formula; symmetry; theory; V/N [A^3/atom]
Sr2AlInSn2; P63mc, hexagonal; PET-MAD-S 1.6 (machine-learned potential); 30.3
Hf2ZrTi3H6; Pm, monoclinic; SevenNet-l3i5 (machine-learned potential); 11.5
In4GaSb5; I-4m2, tetragonal; MACE-MPA-0 (machine-learned potential); 34.8
BaCa3Zr4O12; P-42m; LDA; 13.1
SrMg3; P63/mmc, hexagonal; r2SCAN; 30.0
Sc4AlInN6; Pm, monoclinic; PET-OMat-S (machine-learned potential); 11.3
MnFe3; P4/mmm, tetragonal; MACE-MPA-0 (machine-learned potential); 11.4
Rb2CdICl3; Immm, orthorhombic; PBE+D3(BJ); 36.0